{"compound": "non-crystalline In-Zn oxide of metal composition In:Zn = 2:1", "system": "In atom (bonded to 6 O; 3.82 Å from the defect) at an O vacancy (charge +2; the missing O was bonded to 3 In and 1 Zn; nearest metals In at 2.0 Å, Zn at 2.4 Å, In at 2.5 Å, In at 2.6 Å and Zn at 3.2 Å)", "method": "HSE06 on r2SCAN geometries", "remark": "such values missed their lab check, which had only other elements; a learned potential made the glass", "quadrupole coupling C_Q of ¹¹⁵In [MHz]": -188}
{"compound": "non-crystalline In-Ga oxide of metal composition In:Ga = 3:1", "system": "In atom (bonded to 6 O at 2.14 to 2.29 Å), defect-free quenched configuration #7", "method": "r2SCAN with semicore states", "remark": "such values missed their lab check, which had only other elements; a learned potential made the glass; the sign means little, as η is near 1", "quadrupole coupling C_Q of ¹¹⁵In [MHz]": 165}
{"compound": "non-crystalline In-Zn oxide of metal composition In:Zn = 5:1", "system": "In atom (bonded to 6 O at 2.06 to 2.61 Å), defect-free quenched configuration #4", "method": "r2SCAN with semicore states", "remark": "such values missed their lab check, which had only other elements; a learned potential made the glass", "quadrupole coupling C_Q of ¹¹⁵In [MHz]": 152}
{"compound": "non-crystalline In-Ga oxide of metal composition In:Ga = 1:2", "system": "In atom (bonded to 5 O; 3.94 Å from the defect) at interstitial H (charge +1; as a hydroxyl; nearest metals Ga at 2.3 Å, Ga at 2.4 Å, In at 2.8 Å, Ga at 3.0 Å and Ga at 3.0 Å)", "method": "HSE06 on r2SCAN geometries", "remark": "such values missed their lab check, which had only other elements; a learned potential made the glass; the sign means little, as η is near 1", "quadrupole coupling C_Q of ¹¹⁵In [MHz]": -279}
{"compound": "amorphous mixed oxide of indium, gallium and zinc in the atomic proportions 10:1:1", "system": "In atom (bonded to 5 O; 2.55 Å from the defect) (the higher in coupling of 2 such) at interstitial H (charge +1; as a hydroxyl; nearest metals In at 2.5 Å, In at 2.6 Å, In at 2.6 Å, In at 2.7 Å and In at 3.2 Å)", "method": "HSE06 on r2SCAN geometries", "remark": "such values missed their lab check, which had only other elements; a learned potential made the glass; the sign means little, as η is near 1", "quadrupole coupling C_Q of ¹¹⁵In [MHz]": -146}
{"compound": "non-crystalline In-Ga oxide of metal composition In:Ga = 2:1", "system": "In atom (bonded to 5 O; 3.05 Å from the defect) at an O vacancy holding one H (charge +1; as H on metal; the missing O was bonded to 2 In and 1 Ga; nearest metals Ga at 1.9 Å, In at 2.1 Å, In at 2.4 Å, Ga at 3.0 Å and In at 3.1 Å)", "method": "LAK on r2SCAN geometries", "remark": "such values missed their lab check, which had only other elements; a learned potential made the glass", "quadrupole coupling C_Q of ¹¹⁵In [MHz]": -178}
{"compound": "non-crystalline In-Zn oxide of metal composition In:Zn = 1:2", "system": "In atom (bonded to 6 O; 3.12 Å from the defect) at an O vacancy with one H 4.2 Å away (charge -1; as H on metal; the missing O was bonded to 2 In and 2 Zn; the metals nearest to the vacant site are In at 1.6 Å, Zn at 2.0 Å, Zn at 2.5 Å, In at 3.1 Å and Zn at 3.3 Å)", "method": "LAK on r2SCAN geometries", "remark": "such values missed their lab check, which had only other elements; a learned potential made the glass; it may ionize in a larger cell; metals trap two of the electrons, and in HSE06 such forms are almost never as stable as charge +1", "quadrupole coupling C_Q of ¹¹⁵In [MHz]": 166}
{"compound": "amorphous In-Ga-Zn oxide (In:Ga:Zn = 3:2:1)", "system": "In atom (with a share of the trapped electrons; neighbours O at 2.16, 2.20, 2.24, 2.32 and 2.55 Å; nearest metal In at 2.94 Å; 1.67 Å from the defect) at an O vacancy with one H 2.4 Å away (charge -1; as H on metal; the missing O was bonded to 1 In, 1 Ga and 2 Zn; the metals nearest to the vacant site are In at 1.7 Å, In at 1.9 Å, Ga at 2.5 Å, In at 2.5 Å and In at 3.4 Å)", "method": "LAK on r2SCAN geometries", "remark": "such values missed their lab check, which had only other elements; a learned potential made the glass; it may ionize in a larger cell; metals trap two of the electrons, and in HSE06 such forms are almost never as stable as charge +1", "quadrupole coupling C_Q of ¹¹⁵In [MHz]": 154, "field-gradient asymmetry η": 0.73}